| formula | space group | system | theory | remark | result |
|---|---|---|---|---|---|
| W2CoNi | Pmm2, #25 | on the lattice of W2RuNi | r²SCAN | - | minimum optical phonon frequency ω_min at the Γ point (imaginary modes negative) 56.04 cm-1 |
| AgAl5 | P-62m, #189 | - | HSE06 | - | theoretical bandgap energy 0.00 eV |
| Ba2LaTaO6 | R-3, #148 | - | revTPSS | - | volume per atom 16.2 A^3/atom |
| SrCu4P2 | R-3m, #166 | - | MACE-MPA-0 (machine-learned potential) | without LO-TO splitting | top zone-centre optical mode 260 cm-1 |
| La3GaO | Pm-3m | - | PET-OMAD-S (machine-learned potential) | - | polycrystalline longitudinal elastic wave velocity vl 3.719 km/s; polycrystalline shear wave velocity 1.774 km/s; θD from the mean sound velocity 204.1 K |
| Ge2SiN4 | Fd-3m | +1% biaxial strain in the (111) plane | r²SCAN | - | volume per atom 9.5 A^3/atom |
| Ru3As2 | P-3m1, #164 | on the lattice of Ru3P2 | HSE06 | - | minimum optical phonon frequency ω_min at the Γ point (imaginary modes negative) 161.7 cm-1 |
| Sr2Pd2Mn2SiGe3 | C2, #5 | - | r²SCAN | - | theoretical bandgap energy 0.00 eV |